r2SCAN gives an O atom (bonded to 2 In, 1 Ga and 1 Zn; 3.12 Å from the defect) at an O vacancy holding one H (charge +1; as H on metal; the missing O was bonded to 2 In and 1 Ga; nearest metals Ga at 1.9 Å, In at 2.0 Å, In at 2.4 Å, Ga at 3.3 Å and Zn at 3.4 Å) in a-InGaZnO4 cooled at a rate of 3 × 10¹² K/s (remark: such values missed their lab check; a learned potential made the glass) a ¹⁷O C_Q of 2.14 MHz and a quadrupolar asymmetry parameter ηQ of 0.13.